Task: estimate the CCSD(T)//PBE0-D3(BJ) result for the gas-phase reaction Mg(CF3)2 → Mg(CF3) + CF3 (remark: not checked against measurements).
Answer: bond dissociation enthalpy at 298 K 267.7 kJ/mol

Q: What does CCSD(T)//PBE0-D3(BJ) give for the gas-phase reaction SiHMe(OEt)2 + NH3 → SiMe(NH2)(OEt)2 + H2?
A: The reaction enthalpy at 298 K is -62.7 kJ/mol.

Task: estimate the CCSD(T)//ωB97X-D3(BJ) result for the dissociation of an isolated SnBr4 molecule into SnBr3 and Br⁻ upon capture of a free electron (remark: not checked against measurements).
Answer: thermochemical threshold energy at 0 K -0.29 eV

Task: estimate the HISS result for Rh on Ga's site in InGaZnO4 (P2/m) (with its cations ordered, net spin 2 μB at charge 0 and 1 μB at charge -1) (remark: such barriers missed their lab check, and real ones can be far lower).
Answer: classical capture barrier from the configuration-coordinate curves (electron capture at charge 0) 0.03 eV, Marcus capture barrier (electron capture at charge 0) 0.03 eV and Marcus capture barrier (hole capture at charge -1) 1.12 eV

Q: What does PBE0-D3(BJ) give for the gas-phase reaction GaH2(NEt2) → GaH2 + NEt2?
A: The Ga-N distance to the leaving ligand in the reactant is 1.811 Å, the total Wiberg-Mayer bond order to the leaving ligand is 1.09, the relaxed force constant of the bond that breaks is 374 N/m, the Bader charge on the leaving ligand in the reactant is -0.51 e and the electronic dissociation energy to unrelaxed fragments is 353 kJ/mol.

Q: What does transition-state theory on ωB97M-V//r2SCAN+rVV10 give for tricarbonyl(trimethylenemethane)ruthenium adsorbed on a full inhibitor layer of butyltrihydroxysilane (bound by Si(nBu)(OH)3 → SiC4H11O3* + H*; 2.8 per nm²) on SiOCH model surface of methylated a-SiO2 (2.8 Si-CH3/nm², 1.4 OH/nm²) (cell footprint 1.45 nm²) (remark: not checked against measurements; one patch of a glass that a learned potential made; the slab may have a lower form; with estimated vibrations)?
A: The Arrhenius activation energy of molecular desorption (250 °C) is 0.56 eV, the log10 of the rate constant of molecular desorption in s⁻¹ (150 °C) is 10.8, the log10 of the rate constant of molecular desorption in s⁻¹ (250 °C) is 12.1 and the log10 of the rate constant of molecular desorption in s⁻¹ (350 °C) is 13.0.

Q: What does scalar-relativistic r2SCAN give for an isolated Au⁰–Tl⁰ atom pair (lowest-lying state found, taken as positive with the positive pole at Tl)?
A: The dipole moment (1 Å apart) is 0.23 D, the dipole moment (1.1 Å apart) is -0.14 D, the dipole moment (1.2 Å apart) is 0.50 D, the dipole moment (1.3 Å apart) is 0.52 D, the dipole moment (1.4 Å apart) is 0.66 D and the dipole moment (1.5 Å apart) is 0.70 D.

Q: What does r2SCAN give for Ni-site S at the (111) twin boundary in NiSi (MnP structure type) (most stable site, solute coverage of 1 atom per 1.14 nm²)?
A: The shortest S-Ni distance from the solute is 2.23 Å, the shortest S-Si distance from the solute is 2.25 Å, the Bader charge of the S solute is -1.22 e and the Voronoi volume of the S solute is 14.3 Å³.

Task: estimate the r2SCAN+rVV10 result for perovskite SrTiO3 with 1 Zr for Ti in 4 formula units ((111) film at -2% biaxial strain, space group P1) (remark: not checked against measurements; for one orientation of the dopants).
Answer: mean bond length of Sr 2.700 Å, shortest bond of Sr 2.507 Å, effective coordination number of Sr 10.4, largest displacement of Sr from its ideal site 0.12 Å, mean bond length of Zr 2.055 Å and shortest bond of Zr 2.044 Å

Task: estimate the PBEsol result for Mo on Si's site in 3C-SiC (F-43m) (charge +2) (remark: from a small supercell, whose images affect the defect strongly).
Answer: on-site force constant of Mo (in any direction) 32.8 eV/Å²

Q: What does ωB97M-V/SMD//B3LYP-D4 with no outer waters give for the aqueous conversion of [NiF2(OH)(H2O)3]⁻ (distorted octahedral, triplet) to [NiF2(OH)(H2O)2]⁻ (square pyramidal, triplet) (any H2O consumed or released counted as liquid water) (remark: not checked against measurements)?
A: The standard Gibbs energy change at 25 °C is 0.5 kJ/mol.

Q: What does LDA give for wurtzite ZnO doped with Mg (25% of all cation sites), with the dopants restricted to alternating c-planes (no external stress, supercell composition Zn36Mg12O48) (remark: not checked against measurements)?
A: The lattice constant a is 3.203 Å and the lattice constant c is 5.120 Å.

Task: estimate the r2SCAN molecular dynamics result for one impact of a neutral 25 eV Ar atom on clean (-111) surface of monoclinic HfO2 (incident along the normal, on a line that passes 0.80 Å from O 1.2 Å below the top and 1.59 Å from Hf 1.2 Å below the top, slab at 0 K) (remark: one trajectory, not a mean).
Answer: kinetic energy of the atoms that stay (at the run's end, after 272 fs) 7.86 eV, gain in potential energy (at the run's end, after 272 fs) 9.03 eV and energy carried off by the damping that stands for the surrounding solid (at the run's end, after 272 fs) 4.89 eV

Q: What does optB88-vdW//rev-vdW-DF2 give for H2O on Rh(211) (remark: the same calculation in rev-vdW-DF2 missed its lab check)?
A: The adsorption energy (negative if bound) is -0.65 eV.

Q: What does r2SCAN+rVV10//PBE0-D3(BJ) give for the gas-phase reaction CH3C(CH3)NCCH → CH3C(CH2)NCCH + H?
A: The reaction enthalpy at 298 K is 332.7 kJ/mol.

Task: estimate the B2GP-PLYP-D3(BJ)//ωB97X-D3(BJ) result for the ionizing electron collision that splits a free ScI molecule to give I + Sc⁺ + 2e (remark: not checked against measurements; includes a large, rough spin-orbit shift; a ground state's spin is unsure).
Answer: thermochemical threshold energy at 0 K 9.53 eV

Task: estimate the HSE06 on r2SCAN+rVV10 geometries result for polar orthorhombic (Pca21) HfO2 with Sr on 3.12% of the cation sites and compensating vacancies on 1.56% of the O sites (polar-phase (111) in-plane lattice, ε∥ = 0%, this phase in its lowest-energy epitaxial orientation, single quasirandom Hf31SrO63 supercell) (remark: not checked against measurements).
Answer: theoretical band gap (counting any defect levels) 5.29 eV

Q: What does r2SCAN-D4//ωB97X-D3(BJ) give for the gas-phase ion-pair formation e⁻ + Si(NMe2) → Si⁺ + NMe2⁻ + e⁻ (remark: not checked against measurements)?
A: The thermochemical threshold energy at 0 K is 11.69 eV.

Task: estimate the DD-PBE0 on HSE06 geometries result for a vacancy of Hf in HfSiO4 (I41/amd) (charge +1, spin 1/2, about C1 symmetry, nucleus: Hf with 8 O at 2.05 to 2.38 Å, 2.34 Å from the atom with the most spin) (remark: the state is in doubt).
Answer: net spin on the atom (in its Voronoi cell) -0.010 electrons

Task: estimate the r2SCAN+rVV10 result for the reaction Zn(OiPr)* + F* + iPrOH(g) → Zn(OiPr)2* + HF(g) at a top Zn atom (originally bonded to 4 F and 1 O) on fluorinated wurtzite ZnO(10-10), with 11.9 F per nm² (1.34 nm² cell) (remark: not checked against measurements; the surface is metastable, as it has a lower form).
Answer: reaction energy of the ligand's uptake 0.00 eV

Task: estimate the r2SCAN-D4//ωB97X-D3(BJ) result for gaseous B(AsH3) (name: (arsine)boron) (remark: not checked against measurements).
Answer: vertical ionization energy 7.15 eV, adiabatic ionization energy 7.06 eV, vertical electron affinity 0.62 eV, adiabatic electron affinity (the anion is in loosely held pieces) 1.08 eV and anion vertical detachment energy (the anion is in loosely held pieces) 1.32 eV

Task: estimate the r2SCAN+rVV10//rev-vdW-DF2 result for the breakup of surface-bound TiI4 into surface-bound TiI3 and I fragments on (021)-oriented, Si-terminated C49 TiSi2 (crystal axes chosen so that a < c < b) (remark: this method puts whole depositions too far uphill; the surface itself rearranges).
Answer: reaction energy (each species adsorbed separately) -0.62 eV

Task: estimate the transition-state theory on rev-vdW-DF2//r2SCAN+rVV10 result for the reaction C-H* + MoO2Cl2 → C-MoO2Cl* + HCl (ligand exchange on a hydrogen-ended surface) on diamond(111), with one H on each top C atom (0.88 nm² cell) (remark: not checked against measurements).
Answer: log10 of the rate of crossing the barrier in s⁻¹ (from the gas at 1 Torr, per free site, 100 °C) -40.2, log10 of the rate of crossing the barrier in s⁻¹ (from the gas at 1 Torr, per free site, 200 °C) -31.4, log10 of the rate of crossing the barrier in s⁻¹ (from the gas at 1 Torr, per free site, 300 °C) -25.5, log10 of the rate of crossing the barrier in s⁻¹ (from the gas at 1 Torr, per free site, 400 °C) -21.4, log10 of the rate constant of crossing the barrier in s⁻¹ (from the adsorbed state, 100 °C) -32.6 and log10 of the rate constant of crossing the barrier in s⁻¹ (from the adsorbed state, 200 °C) -23.0

Q: What does transition-state theory on ωB97M-V//r2SCAN+rVV10 give for the reaction N-H* + AsH3 → N-AsH2* + H2 on a-Si3N4 with 4.3 NH2/nm² and 4.3 NH/nm² (at a gas pressure of 10 Pa, in a 1.16 nm² simulation cell) (remark: r2SCAN+rVV10 missed its lab check on sticking probabilities; its edge-sharing tetrahedra may be unusually reactive; one patch of a glass that a learned potential made; the saddle covers only part of the step; the slab has a lower form)?
A: The log10 of the net rate per site in s⁻¹, ignoring competing reactions (150 °C) is -24.6, the log10 of the net rate per site in s⁻¹, ignoring competing reactions (250 °C) is -19.8, the log10 of the net rate per site in s⁻¹, ignoring competing reactions (350 °C) is -16.6 and the log10 of the net rate per site in s⁻¹, ignoring competing reactions (450 °C) is -14.2.

Task: estimate the RPBE//rev-vdW-DF2 result for the reaction N2H4* → NH2NH* + H* on Ir(111) precovered with 7.8 NH per nm² (1.03 nm² cell) (remark: the layer rearranges into a higher form than its reference, and a lower one may exist; the reactant is unbound in this method, so this means little).
Answer: activation barrier from the adsorbed reactant 0.93 eV

Task: estimate the LDA result for HfO2:Si (Pca2₁, Si on 6.25% of cation sites) ((111) epitaxial film, biaxial strain of +1%, alloy modelled by one Hf30Si2O64 SQS, spatially uniform switching via a tetragonal structure) (remark: the same calculation in r2SCAN+rVV10 missed its lab check; the tetragonal structure is distorted; real films switch at far lower fields).
Answer: intrinsic coercive field from the path's steepest slope (forward) 33.8 MV/cm and intrinsic coercive field from the path's steepest slope (backward) 9.3 MV/cm

Q: What does PBEsol give for tetragonal (P42/nmc) ZrO2 with La on 12.5% of the cation sites and compensating vacancies on 3.12% of the O sites (clamped to the polar phase's (111) plane at +2% biaxial strain, in its own lowest orientation, one quasi-random Zr28La4O62 cell) (remark: not checked against measurements; the tetragonal cell is distorted, and is tetragonal only on average)?
A: The theoretical band gap (counting any defect levels) is 3.86 eV.

Task: estimate the harmonic transition-state theory on rev-vdW-DF2 result for the reaction CCHC(C)O* → CHC* + CCO* on Ru(10-11) (remark: this method missed its lab check on barriers).
Answer: log10 of the forward rate constant in s⁻¹ (200 °C) 6.0, log10 of the forward rate constant in s⁻¹ (300 °C) 7.4, log10 of the forward rate constant in s⁻¹ (400 °C) 8.3 and log10 of the backward rate constant in s⁻¹ (300 °C, per site at unit coverages) 2.7

Q: What does HSE06 give for W on B's site in BN (F-43m) (remark: spin-orbit coupling matters here, and is left out; less sure for a partly filled d or f shell; the host's gap may be too narrow)?
A: The transition level above valence band (+2/+1) is 1.21 eV, the transition level below conduction band (+2/+1) is 4.58 eV, the transition level above valence band (+1/0) is 4.20 eV, the transition level below conduction band (+1/0) is 1.59 eV, the transition level above valence band (0/-1) is 5.64 eV and the transition level below conduction band (0/-1) is 0.15 eV.

Task: estimate the rev-vdW-DF2 on r2SCAN+rVV10 geometries result for one Ru atom on free-standing pristine graphene, at 2% biaxial tension (remark: not checked against measurements; the saddle is unconfirmed; assumes that the spin changes freely).
Answer: barrier to pass through the sheet from where it lands 7.00 eV

Task: estimate the r2SCAN+rVV10 result for a shorted capacitor of tetragonal (P4mm) BaTiO3 (001) between SrO-ended SrRuO3(001) electrodes (17 cation planes thick, ending in TiO2, cubic perovskite SrRuO3 strained to fit the film, abrupt single-domain model, with Hf in place of all the outermost cations at its top interface, polarized toward the top interface, at the interface that the polarization points toward) (remark: not checked against measurements).
Answer: areal density of contacts from the film's Hf to the electrode's Sr 25.4 per nm², shortest length of contacts from the film's Hf to the electrode's Sr 3.54 Å, mean length of contacts from the film's Hf to the electrode's Sr 3.54 Å, areal density of contacts from the film's Ba to the electrode's Sr 6.4 per nm², shortest length of contacts from the film's Ba to the electrode's Sr 4.35 Å and mean length of contacts from the film's Ba to the electrode's Sr 4.35 Å

Q: What does r2SCAN give for W substituting for Al at the Σ5 (210)[001] symmetric tilt grain boundary in L12 Al3Sc (0.89 solute atoms per nm²) (remark: not checked against measurements)?
A: The segregation energy from the same sort of site in bulk Al3Sc (negative if bound) (most stable site) is -0.85 eV.